First-principles data

r²SCAN+rVV10 predicts that dicarbonyl(cyclopentadienyl)(ethyl)ruthenium adsorbed on a full inhibitor layer of acetic acid (bound by AcOH + OH* → C2H3O2* + H2O; 0.7 per nm²) on model SiOCH: methylated a-SiO2, 2.8 Si-CH3 nm⁻², 1.4 OH nm⁻² (1.45 nm² cell) (remark: one patch of a glass that a learned potential made; the slab may have a lower form) has a nearest-neighbor distance from the molecule's H to surface O of 2.35 Å, a Δz of the precursor's Ru from the undisturbed layer's top heavy atom, positive above it of 1.6 Å and a net molecular charge in the adsorbed state (Bader partitioning) of 0.00 e. DFT (r2SCAN) gives the 11 non-hydroxyl O atoms (those within 4 Å of the defect) at interstitial H (charge -1; as a hydroxyl; nearest metals Ga at 2.4 Å, In at 2.5 Å, In at 2.6 Å, In at 2.8 Å and Ga at 3.0 Å) in low-density amorphous structure of InGaZnO4 at 4.75 grams per cubic centimetre (remark: not checked against measurements; a learned potential made the glass; it may ionize in a larger cell; metals trap two of the electrons, and in HSE06 such forms are almost never as stable as charge +1; without the cell's charged background, about 0.2 eV higher per unit of positive charge) an initial-state ⟨E_B(defect) − E_B(no defect)⟩ for the O 1s level of the same atoms of -0.40 eV.